Computed values

Crystal	Symmetry	Case	Method	Remark	Result	measured
CoGaLiTa	F-43m, #216	Hf(Ta), 1 in 8	r2SCAN	-	a-axis lattice constant 5.889 Å; doped-site bond distance d_avg, averaged over the 8 nearest neighbours 2.591 Å; ΔV_atom/V_atom 0.946 %	-
S2Sc5	C2/c, #15	-	SevenNet-0 (machine-learned potential)	without LO-TO splitting	highest-frequency Γ mode without LO–TO splitting 300 cm⁻¹	-
Al3NP2	Imm2, #44	Pb(Al) (next to 2 N), 1 in 27	r²SCAN+SOC	-	substitution energy E_sub 2.79 eV	-
HfN	P-62m, #189	-	r2SCAN	-	a-axis lattice constant 5.378 Å; length of lattice vector c 3.025 Å; mass density 12.65 g/cm³; ⟨dNN⟩ 2.194 Å; mean Hf–neighbor distance (3 nearest neighbors) 2.211 Å	HfN (cubic, Fm-3m): density = 13.8 g/cm³ (298 K)
CuGaPt4	C2/m, #12	-	HSE06	-	computed band gap Eg 0.00 eV	-
CrMn3MoV	I4/mmm, #139	-	PBEsol	-	computed band gap Eg 0.00 eV	-
C5NbZr4	I4/mmm, #139	W(Zr) (site 2 of 2), 12.5% W	r²SCAN+rVV10	-	DOS within ~0.4 eV of EF 0.266 states/eV per atom	-
LaP2Y	R-3m, #166	-	MACE-MPA-0 (machine-learned potential)	-	elastic stiffness c44 60.87 GPa; Poisson's ratio νH in the Hill approximation 0.222; polycrystalline longitudinal sound velocity 5.537 km/s; speed of sound (shear waves, polycrystal) 3.310 km/s; θD from the mean sound velocity 372.4 K	-
Hf8C4N	R-3m	O substituting for C (site 1 of 2), 1 in 8	HSE06	-	DOS within ~0.4 eV of EF 0.292 states/eV per atom	-
AlB2-type B2Nb	-	H(i)^0, 24-atom cell, Nb-rich	PET-MAD-S 1.6 (machine-learned potential)	-	defect formation energy 1.88 eV	-
Co9Ta2W	P-3m1, #164	-	PBEsol	-	elastic stiffness c33 552.0 GPa; elastic stiffness c44 146.9 GPa; Poisson's ratio νH in the Hill approximation 0.260; polycrystalline longitudinal sound velocity 6.216 km/s; speed of sound (shear waves, polycrystal) 3.542 km/s; θD from the mean sound velocity 520.4 K	-
LiNbO3-type LiO3Re	-	Li(Re)^0, 40-atom cell, from the pure elements	PBEsol	-	defect formation energy -1.95 eV	-
Bi2F2OS(110) surface	Pmc2_1, #26	10.3 Å film	HISS+SOC	-	ionisation energy 7.62 eV	-
Al3Co2Ti3	P-62m, #189	V(Ti)^0, 24-atom cell	r2SCAN	-	DOS within ~0.4 eV of EF 0.650 states/eV per atom	-
CdHg3Te4	R3m, #160	V(Hg)^0 (site 1 of 3), 32-atom cell, from the pure elements	PET-MAD-S 1.6+D3(BJ) (machine-learned potential)	-	defect formation energy 1.49 eV	-
CaGa2O4	Fd-3m	neutral Ga vacancy, 28-atom cell, from the pure elements	HSE06	doubtful: it includes the strain energy of another functional's geometry	defect formation energy 9.85 eV	-